Within DFT-r2SCAN, SrMg3PbN4 in No. 8 (-3% uniaxial strain along [001]) is found to have an electron effective mass of 0.16 electron masses.
CsPbCoH6 in No. 8 was studied in DFT (LDA) (remark: doubtful), where its electron effective mass equals 0.84 electron masses.
La2OS2 in No. 129 was studied in HISS, where its electron effective mass equals 0.43 electron masses.
Within DFT-r2SCAN, ZrO2 in No. 29 (-1.5% biaxial strain in the (010) plane) (remark: doubtful) is found to have an electron effective mass of 1.86 electron masses.